{"formula": "NaZnSbS3", "sg": "No. 11", "xc": "r²SCAN+rVV10", "b-axis hole effective mass [m₀]": 0.58, "effective mass of holes along c* [m₀]": 2.2, "hole mass along the a-axis [m₀]": 5.5}